Computed values

- 1T-platinum disulphide (space group #164): GW (G0W0@HSE06) calculated VBM–CBM gap 1.52 eV; vs observed: band gap = 0.95 eV
- AlB4N5 (space group #44): HSE12s calculated VBM–CBM gap 4.84 eV
- Cd3Pb3Se2Te4 (space group #8): rev-vdW-DF2 calculated VBM–CBM gap 0.96 eV
- Pb5S3Te3Zn (space group #156): evGW0@r2SCAN calculated VBM–CBM gap 0.99 eV
- CaCdHP (space group #186): HSE calculated VBM–CBM gap 1.83 eV
- GeHf4In (space group #65): HSE calculated VBM–CBM gap 0.00 eV
- Ti2Ni2SiGe (space group P21/m), at 8 GPa: GAM calculated VBM–CBM gap 0.00 eV
- Ag2AsMn2S6 (space group #12), spins ferromagnetic: r²SCAN calculated VBM–CBM gap 0.00 eV
- FeIr2Zn (space group R-3m), spins up-up-down-down: HSE12s calculated VBM–CBM gap 0.00 eV
- MoNi5Si6 (space group P4mm): GGA-PBEsol calculated VBM–CBM gap 0.00 eV
- AuRhTa (space group #107): HSE12s calculated VBM–CBM gap 0.00 eV
- La3Mg3NiPd2 (space group #189): r2SCAN+rVV10 calculated VBM–CBM gap 0.00 eV
- CaMg5Se6 (space group #12): HSEsol calculated VBM–CBM gap 2.99 eV
- AlBi2Sr (space group #123): HSE calculated VBM–CBM gap 0.00 eV
- GaInMgS4 (space group #160): GGA-PBEsol calculated VBM–CBM gap 0.96 eV
- TaReTe4 (space group Pmmn): HSE calculated VBM–CBM gap 0.98 eV
- RhSnTe (space group #14), -3% biaxial strain in the (010) plane: HSE calculated VBM–CBM gap 0.44 eV
- Fe2InZr2 (space group #127): PBEsol+DMFT calculated VBM–CBM gap 0.00 eV
- CIN (space group P4/nmm): HSE06+D3 calculated VBM–CBM gap 5.60 eV
- ScV2 (space group #191), +1% biaxial strain in the (0001) plane: GGA-PBEsol calculated VBM–CBM gap 0.00 eV
- Al3CuTi2W10 (space group #42): HISS calculated VBM–CBM gap 0.00 eV
- IrLaPd (space group #74): HSE calculated VBM–CBM gap 0.00 eV
- BGaN2 (space group #115), +1% uniaxial strain along [110]: HSE calculated VBM–CBM gap 4.35 eV
- ordered Al2Se2Te0.5S0.5 (space group #25): M05-2X calculated VBM–CBM gap 5.60 eV